rock-salt lithium iodide; r²SCAN; highest zone-centre mode frequency (LO/TO splitting included) 277 1/cm; zone-center LO phonon frequency 277 1/cm